## TaV2Ni6Cd3 [Cmmm, orthorhombic]
r²SCAN results
electronic density of states near the Fermi level (within about 0.4 eV): 0.798 states/eV per atom